Computed values

With HSE06 hybrid DFT, we obtain for hexagonal Ti4GaSiN2 (P-6m2) (remark: doubtful: it includes the strain energy of another functional's geometry) a formation energy per atom of -1.29 eV atom⁻¹.
With OFR2, we obtain for hexagonal YAgSi (P-62m) a formation energy per atom of -0.64 eV atom⁻¹.
Calculations on orthorhombic HgZn2S2Se (Imm2) with DFT (PBEsol) yield a formation energy per atom of -0.57 eV atom⁻¹.
With vdW-DF, we obtain for trigonal Mg2Cd4Se5Te (P3m1) a formation energy per atom of -0.84 eV atom⁻¹.